Simulation summary

InGaZnO₄ (amorphous), Zn atom (bonded to 5 O and 1 H; to 6 O without the defect; 2.02 Å from the defect) at an O vacancy holding one H (charge -1; as H on metal; the missing O was bonded to 1 In, 2 Ga and 1 Zn; nearest metals Ga at 2.0 Å, Zn at 2.0 Å, Ga at 2.2 Å, In at 2.4 Å and Zn at 3.3 Å)
functional: r²SCAN
remark: such values missed their lab check; a learned potential made the glass; it may ionize in a larger cell; metals trap two of the electrons, and in HSE06 such forms are almost never as stable as charge +1
⁶⁷Zn NMR quadrupolar coupling parameter C_Q: -11.0 MHz
η (EFG): 0.51

In-Ga-Zn oxide (amorphous, 1:3:6 metal atomic ratio), Zn atom (bonded to 4 O; to 6 O without the defect; 3.50 Å from the defect) at an O vacancy (charge +2; the missing O was bonded to 2 In, 1 Ga and 1 Zn; nearest metals In at 2.0 Å, Zn at 2.2 Å, Ga at 2.3 Å, In at 2.7 Å and Zn at 3.3 Å)
functional: HSE06 on r2SCAN geometries
remark: such values missed their lab check; a learned potential made the glass; includes a lasting rearrangement of the glass
⁶⁷Zn NMR quadrupolar coupling parameter C_Q: -21.5 MHz

In-Ga-Zn oxide (amorphous, 1:3:2 metal atomic ratio), Zn atom (bonded to 4 O at 1.91 to 2.06 Å), defect-free, quenched sample 5
functional: LAK on r2SCAN geometries
remark: such values missed their lab check; a learned potential made the glass; the sign means little, as η is near 1
⁶⁷Zn NMR quadrupolar coupling parameter C_Q: -13.0 MHz

non-crystalline In-Zn oxide of metal composition In:Zn = 1:1, Zn atom (bonded to 4 O; 1.72 Å from the defect) at an O vacancy (charge 0; the missing O was bonded to 1 In and 3 Zn; nearest metals Zn at 1.5 Å, Zn at 1.7 Å, Zn at 1.7 Å, Zn at 2.7 Å and In at 3.0 Å)
functional: LAK on r2SCAN geometries
remark: such values missed their lab check; a learned potential made the glass; it may ionize in a larger cell; includes a lasting rearrangement of the glass
⁶⁷Zn NMR quadrupolar coupling parameter C_Q: 31.0 MHz

non-crystalline In-Zn oxide of metal composition In:Zn = 1:3, Zn atom (bonded to 5 O at 1.99 to 2.16 Å), defect-free, quenched sample 4
functional: r²SCAN
remark: such values missed their lab check; a learned potential made the glass; the sign means little, as η is near 1
⁶⁷Zn NMR quadrupolar coupling parameter C_Q: 15.3 MHz
η (EFG): 0.98

In-Ga-Zn oxide (amorphous, 3:1:2 metal atomic ratio), Zn atom (bonded to 4 O; 3.44 Å from the defect) at an O vacancy (charge +2; the missing O was bonded to 2 In and 1 Ga; nearest metals In at 2.3 Å, In at 2.4 Å, Ga at 2.6 Å, Zn at 3.4 Å and Ga at 3.5 Å)
functional: LAK on r2SCAN geometries
remark: such values missed their lab check; a learned potential made the glass
⁶⁷Zn NMR quadrupolar coupling parameter C_Q: 24.0 MHz

amorphous In-Ga-Zn oxide (In:Ga:Zn = 1:1:4), Zn atom (bonded to 4 O; 3.59 Å from the defect) at an O vacancy holding one H (charge +1; as H on metal; the missing O was bonded to 4 Zn; nearest metals Zn at 2.1 Å, Zn at 2.3 Å, Zn at 2.4 Å, Zn at 2.6 Å and Zn at 3.3 Å)
functional: LAK on r2SCAN geometries
remark: such values missed their lab check; a learned potential made the glass; includes a lasting rearrangement of the glass
⁶⁷Zn NMR quadrupolar coupling parameter C_Q: -22.9 MHz

amorphous In-Ga-Zn oxide (In:Ga:Zn = 2:1:3), Zn atom (bonded to 5 O at 2.00 to 2.16 Å), defect-free, quenched sample 2
functional: r²SCAN
remark: such values missed their lab check; a learned potential made the glass
⁶⁷Zn NMR quadrupolar coupling parameter C_Q: 18.4 MHz
η (EFG): 0.83